Simulation summary

Calculations on PdAg3 (I4/mmm) (-1.5% [001] uniaxial strain) with EAM (force field) yield a volume per atom of 16.3 Å³ per atom.
Calculations on Al4HfZrC5 (R3m) (-3% biaxial strain in the (11-20) plane) with PBE yield an out-of-plane strain ε_⊥ for the (11-20) orientation of 1.689 %.
With GLLB-SC, we obtain for ordered ZnS0.75Te0.25 (Cm) (at p = 6 GPa) a theoretical smallest direct gap of 1.857 eV.
Calculations on CuCrWS4 (P2/m) with PBEsol yield a N(E) within ~0.2 eV of E_F of 0.360 states/eV per atom, a spin polarization P close to the Fermi level of -18.08 % and a largest atomic spin magnetic moment of 2.094 μB.
Calculations on Li4Ti2PbSiO10 (P-4m2) (with the lattice vectors of Li4Ti2SiGeO10) with r²SCAN yield an electron band mass of 2.44 mₑ.
Calculations on Ga2AlP3 (R3) with PBE yield an E_f of -0.48 eV/atom.
Calculations on ZrCrNi2B2 (P-62m) with PBE yield an E_f of -0.43 eV/atom.
Calculations on β-Si3N4 (+1.2% [1-100] uniaxial strain) with PBEsol yield a theoretical band-gap energy of 4.23 eV. When unstrained Si3N4 (amorphous) is measured, the band gap is 5.0 eV (stoichiometric).